Formula & Space group & System & Method & Remark & Volume [A^3/atom] \\
\hline
BaSc2TiO6 & R32 & - & MACE-MPA-0 (machine-learned potential) & - & 13.7 \\
TaNbW2O8 & Cmm2 & under biaxial strain of +1% in the (010) plane & DFT-r2SCAN & doubtful: the cells may differ in a second way, such as a distortion that only some of them made, so their differences needn't come from the stated change & 11.7 \\